Calculated properties

PBEsol+DMFT run on (1 1 0) tetragonal Pt4Ni surface in I4/m, 12.9 Å film finished: largest lasting moment of a d shell in the paramagnet = 0.463 μB, largest instantaneous moment of a d shell = 1.064 μB, mass enhancement of the quasiparticles = 1.376
PBEsol+DMFT run on MnSnSb2O8 in Cmmm (remark: not the ground state) finished: largest lasting moment of a d shell in the paramagnet = 4.806 μB, largest instantaneous moment of a d shell = 4.826 μB